Calculations on AlF adsorbed on Mo(321) with rev-vdW-DF2 yield a shortest bond from adsorbate Al to surface Mo of 2.65 Å and a Al-F bond length within the adsorbate of 1.68 Å.

With ωB97M-V//ωB97X-D3(BJ), we obtain for the gas-phase dipolar dissociation e⁻ + PtCl2(CO) → PtCl2⁻ + CO⁺ + e⁻ (remark: not checked against measurements) a thermochemical threshold energy at 0 K of 12.09 eV.

Calculations on gaseous Al(OH)3 (name: trihydroxoaluminium) with ωB97M-V without VV10//ωB97X-D3(BJ) (remark: not checked against measurements) yield a mean static electronic polarizability of 5.23 Å³.

With HSE06 hybrid DFT, we obtain for H at an interstitial site (H(i)) in zinc-blende BP (remark: not checked against measurements) a transition level above valence band (+1/0) of 0.96 eV, a transition level below conduction band (+1/0) of 1.00 eV, a transition level above valence band (0/-1) of 1.33 eV and a transition level below conduction band (0/-1) of 0.64 eV.

With r²SCAN + T-matrix and Boltzmann transport, we obtain for a H substitutional (H(Si)) in Si-I (charge state +1, off-site H (interstitial–vacancy-like), free-carrier scattering neglected, defect concentration 1×10²⁰ cm⁻³) (remark: this method missed its lab check on dopants that give free carriers; rough, as an atom is too loosely held to be harmonic) a reduction of the lattice thermal conductivity at 300 K of 71 % and an added thermal resistivity at 300 K of 15 m K/kW.

With CCSD(T)//ωB97X-D3(BJ), we obtain for the fragmentation of an isolated RhBr(CO)3 molecule into RhBr(CO)2⁻ and CO upon electron attachment (remark: not checked against measurements) a thermochemical threshold energy at 0 K of -0.99 eV.

With PBE0-D3(BJ)//ωB97X-D3(BJ), we obtain for gaseous WF2Cl2⁻ (doublet, anion of: dichlorodifluorotungsten) an electronic energy of the quartet relative to the doublet of 0.01 eV.

Calculations on the C–C complex (C(i)–C(i)) in C (Fd-3m) (charge -1, spin 1/2, about C1 symmetry, nucleus: C with 4 C at 1.50 to 1.55 Å, 2.54 Å from the atom with the most spin) with HSE06 hybrid DFT yield a principal ¹³C hyperfine value (smallest in size) of 25.6 MHz, a principal ¹³C hyperfine value (middle in size) of 27.8 MHz, a principal ¹³C hyperfine value (largest in size) of 34.5 MHz and a core-polarization part of the isotropic ¹³C hyperfine coupling of -2.28 MHz.

Calculations on cyclo-C(CC)CCCCHCH_ads at the Ru(10-11) surface with r²SCAN+rVV10//rev-vdW-DF2 (remark: the same calculation in rev-vdW-DF2 missed its lab check) yield a formation energy (against CH4(g) and H2(g)) of 10.05 eV.

With r²SCAN with half a core hole, we obtain for an O atom (neighbours Zn at 1.87 Å (which has 4 O), Zn at 1.89 Å (4 O), Zn at 1.89 Å (5 O); 1.98 Å from the defect) at an O vacancy (charge +2; the missing O was bonded to 1 Ga and 3 Zn; nearest metals Zn at 1.8 Å, Zn at 2.3 Å, Zn at 2.3 Å, Ga at 2.3 Å and Ga at 3.2 Å) in a-InGaZnO (In:Ga:Zn = 1:1:4) (broadening width 1 eV, energies corrected to reproduce the experimental peak in ZnO) (remark: not checked against measurements; a learned potential made the glass; includes a lasting rearrangement of the glass) a peak cross-section of the O K-edge absorption (1st of 3 peaks) of 1.08 Mb, a peak cross-section of the O K-edge absorption (2nd of 3 peaks) of 0.59 Mb and a peak cross-section of the O K-edge absorption (3rd of 3 peaks) of 0.40 Mb.

With r²SCAN+rVV10, we obtain for monoclinic (P21/c) Hf0.5Zr0.5O2 with Mg on 6.25% of the cation sites and compensating vacancies on 3.12% of the O sites (clamped to the polar phase's (001) plane at -2% biaxial strain, in its own lowest orientation, one quasi-random Hf15Zr15Mg2O62 cell) an effective coordination number of Mg of 5.8, a mean bond length of Mg of 2.087 Å, an effective coordination number of Hf of 6.5, a mean bond length of Hf of 2.102 Å, an effective coordination number of Zr of 6.5 and a mean bond length of Zr of 2.115 Å.

Calculations on the reaction AlCl3* → Al vacancy + AlCl3(g) at a top Al atom (originally bonded to 5 F) on α-AlF3(01-12) at its fivefold-coordinated site (periodic surface cell, 1.92 nm² in area) with RPBE//r²SCAN+rVV10 (remark: not checked against measurements; a state may be metastable) yield a desorption energy of the etch product of 1.27 eV.

Calculations on gaseous SiCl3I with ωB97X-D3(BJ) yield a dipole moment of 0.48 D.

With r²SCAN with HSE06 band edges, we obtain for Ni on In's site in bixbyite In2O3 (Ia-3) (on the 8a site with 6 O neighbours at a mean 2.18 Å) (remark: less sure for a partly filled d or f shell; the host's gap may be too narrow; this method missed its lab check) a transition level above valence band (+1/0) of 1.70 eV, a transition level below conduction band (+1/0) of 0.91 eV, a transition level above valence band (0/-1) of 2.06 eV and a transition level below conduction band (0/-1) of 0.55 eV.

Calculations on the gas-phase dissociative electron attachment e⁻ + Ru(allyl)2(cod) → Ru(allyl)(cod) + allyl⁻ (cod: 1,5-cyclooctadiene) with B2GP-PLYP-D3(BJ)//ωB97X-D3(BJ) (remark: not checked against measurements) yield a thermochemical threshold energy at 0 K of 2.39 eV.

With rev-vdW-DF2, we obtain for the reaction AlH2(dmap)* → AlH(dmap)* + H* on Al/Ni-terminated NiAl(110) (dmap: 1-dimethylamino-2-propoxide) (remark: this method missed its lab check) an activation barrier from the adsorbed reactant of 0.08 eV and an energy of the transition state relative to the gas-phase reactant of -2.09 eV.

Calculations on the reaction SiH3SiH2SiH2* → SiH2SiH2* + SiH3* on Si-terminated NbSi2(10-12) with harmonic transition-state theory on r²SCAN+rVV10//rev-vdW-DF2 (remark: the same calculation in rev-vdW-DF2 missed its lab check on barriers) yield a log10 of the forward rate constant in s⁻¹ (200 °C) of 10.1, a log10 of the forward rate constant in s⁻¹ (300 °C) of 10.6 and a log10 of the forward rate constant in s⁻¹ (400 °C) of 10.9.

With r2SCAN meta-GGA, we obtain for polar orthorhombic HfO2 (space group 29) with cation-site Al at 6.25% and compensating O vacancies on 1.56% of the O sublattice ((001) layer strained biaxially by -3%, random alloy modelled by a single Hf30Al2O63 SQS, no domain walls, long axis as 1 and polarization direction as 3, fluorite taken as the nonpolar reference) (remark: not checked against measurements) an elastic constant C11 of 438 GPa, an elastic constant C22 of 424 GPa, an elastic constant C33 of 455 GPa, an elastic constant C23 of 168 GPa, an elastic constant C13 of 129 GPa and an elastic constant C12 of 212 GPa.

With HSE06 on r²SCAN+rVV10 geometries, we obtain for layered hexagonal GaN alloyed with Sc (41.7% of the cation sublattice), flat layers imposed (in-plane cell vectors of the wurtzite phase's (0001) plane scaled by 0% biaxial strain, one special quasi-random Ga28Sc20N48 cell) (remark: not checked against measurements) an energy relative to the wurtzite film of 268.4 meV per formula unit.

With r2SCAN meta-GGA, we obtain for the Al–vacancy complex (Al(Zr)–v(O)) in monoclinic ZrO2 (P21/c) (net charge +1, at the O lattice position having 3 Zr atoms 2.05 to 2.16 Å away) (remark: such values missed their lab check) an initial-state O 1s binding-energy shift from the perfect crystal (one atom 3.3 Å from the defect's centre, the lower in value of 2 sorts there) of 0.18 eV, an initial-state O 1s binding-energy shift from the perfect crystal (one atom 3.3 Å from the defect's centre, the higher in value of 2 sorts there) of 0.30 eV, an initial-state O 1s binding-energy shift from the perfect crystal (one atom 3.6 Å from the defect's centre, the lower in value of 2 sorts there) of 0.12 eV, an initial-state O 1s binding-energy shift from the perfect crystal (one atom 3.6 Å from the defect's centre, the higher in value of 2 sorts there) of 0.30 eV, an initial-state O 1s binding-energy shift from the perfect crystal (one atom 3.7 Å from the defect's centre) of 0.42 eV and an initial-state O 1s binding-energy shift from the perfect crystal (one atom 3.8 Å from the defect's centre) of 0.23 eV.

Calculations on monoclinic HfO2 (P21/c) alloyed with Gd and Nb at 6.25% and 6.25% of the metal sites, respectively (fully relaxed, single Hf28Gd2Nb2O64 SQS) with r²SCAN+rVV10 (remark: not checked against measurements) yield an energy relative to the polar Pca21 phase of -33.0 meV per formula unit.

Calculations on gaseous Ta(NtBu)Cl (name: (tert-butylimido)chlorotantalum) with ωB97M-V without VV10//ωB97X-D3(BJ) (remark: not checked against measurements; spin-contaminated) yield a mean static electronic polarizability of 20.0 Å³.

Calculations on the decomposition of surface-bound CH3CH2CH3 to surface-bound CH3CH2CH2 and hydrogen adatom on Rh(111) with rev-vdW-DF2 yield a C-H distance in the transition state (breaking bond) of 1.58 Å, a magnitude of the transition state's imaginary frequency (rigid slab) of 903 cm-1, a net Bader charge on the adsorbate in the transition state of 0.01 e and a zero-point correction to the forward barrier of -0.14 eV.

With r²SCAN-D4//ωB97X-D3(BJ), we obtain for the gas-phase dissociative ionization e⁻ + TiCl4(OMe2) → TiCl3(OMe2) + Cl⁺ + 2 e⁻ (remark: not checked against measurements) a thermochemical threshold energy at 0 K of 16.52 eV.

With scalar-relativistic CCSD(T), we obtain for an isolated pair of neutral Li and Ar atoms (lowest electronic state found, relative to the separate atoms) (remark: not checked against measurements) an interaction energy (0.25 Å apart) of 910.5 eV, an interaction energy (0.3 Å apart) of 632.6 eV, an interaction energy (0.35 Å apart) of 448.9 eV, an interaction energy (0.4 Å apart) of 324.7 eV, an interaction energy (0.45 Å apart) of 239.8 eV and an interaction energy (0.5 Å apart) of 181.1 eV.

Calculations on the product complex of the gas-phase reaction Hf(CH3O)(MeCp)2(CH3) + Si(NH2)4 → Hf(MeCp)2(CH3)(NH2) + Si(NH2)3(OCH3) (singlet; second reactant: a molecular model of an amino group; surface modeled: silicon nitride) with PW6B95-D3(BJ)//ωB97X-D3(BJ) (remark: not checked against measurements) yield an enthalpy at 298 K relative to the separated reactants of -14.4 kJ/mol.

Calculations on oxygen vacancy in TiN(001)/a-SiO2/TiN(001) stack (+1.7 O/nm²) (interface 2, a-SiO2 side, 3.8 Å from the electrode's surface plane, site bonded to 2 Si, 8.6×10¹³ /cm²) with LAK (remark: one site in one model; only its sign was checked against measurements) yield a shift of the electron barrier (positive if the effective work function rises) of -0.09 eV.

With r2SCAN meta-GGA, we obtain for an O atom (bonded to 1 In, 2 Ga and 1 Zn; 2.82 Å from the defect) at an O vacancy (charge 0; the missing O was bonded to 1 In, 1 Ga and 1 Zn; nearest metals Ga at 1.5 Å, Zn at 1.8 Å, In at 1.8 Å, In at 3.4 Å and Zn at 3.4 Å) in amorphous InGaZnO4 quenched at 3 K/ps (remark: not checked against measurements; a learned potential made the glass; with the core hole its sign may differ) an initial-state O 1s binding-energy shift (relative to its element's mean in the defect-free film) of -0.10 eV and an initial-state O 1s binding-energy shift (relative to the same atom without the defect) of -0.08 eV.

With PBEsol on rescaled r²SCAN geometries, we obtain for a free-standing 3.1 nm thick (111) film of Cu (Fm-3m) (15 atomic layers, with 9 F atoms/nm² adsorbed in an ordered layer on the top face, 300 K, current along [1-21]) (remark: not checked against measurements) a ballistic conductance per width (Fermi level shifted by -0.2 eV) of 39.0 G₀/nm, a ballistic conductance per width (Fermi level shifted by -0.1 eV) of 39.8 G₀/nm, a ballistic conductance per width (Fermi level shifted by +0.1 eV) of 38.6 G₀/nm and a ballistic conductance per width (Fermi level shifted by +0.2 eV) of 38.5 G₀/nm.

With RPBE//rev-vdW-DF2, we obtain for SiH2OC(CF3)(CHC(CF3)(O))* → hfac* + SiH2* on Ir(111) (hfac: hexafluoroacetylacetonate) (remark: a pose with a barely broken bond is lower; further bonds break past the saddle) an activation barrier from the adsorbed reactant of 0.53 eV.

Calculations on AlN(0001) with 75% of the surface Al atoms terminated by NH2 and 25% by NH3, after replacement of 6.0 NH2/nm² with Cl (periodic surface cell, 1.00 nm² in area) with r²SCAN+rVV10 (remark: a rebuilt layer, which a real surface needn't reach; the polar slab has an unscreened field) yield a number of broken back bonds in the cell of 3.

Calculations on W-site Ni (Ni(W)) in 2H-WSe2 with G₀W₀@r²SCAN + r²SCAN+rVV10 relaxation energies (remark: less sure for a partly filled d or f shell; not converged with the cell's size; not checked against measurements) yield a transition level above valence band (+1/0) of 0.16 eV and a transition level above valence band (0/-1) of 0.64 eV.